Computed values

monoclinic Pb2AuNpO8 (C2/m); r2SCAN; magnetisation 0.073 T; spin polarisation at Fermi level 8 %
orthorhombic Ta6VFe5 (Cmmm); r2SCAN; magnetisation 0.34 T; spin polarisation at Fermi level 17 %
tetragonal VZnAl2 (I-4m2); r2SCAN; magnetisation 0.21 T; spin polarisation at Fermi level -94 %
Rb3Na2US6 (C2/m); r²SCAN+rVV10; magnetisation 0.035 T; spin polarisation at Fermi level -99 %
RbPbCu2F8 (I-4); r2SCAN; magnetisation 0.068 T; spin polarisation at Fermi level 100 %
cubic TlCu6O8Br (Fm-3m); r2SCAN; magnetisation 0.12 T; spin polarisation at Fermi level 77 %
triclinic C18H20CoN4O6 (P-1); r²SCAN+rVV10; magnetisation 0.080 T
cubic Ba4CrSn3O12 (Im-3m); r²SCAN+U; magnetisation 0.086 T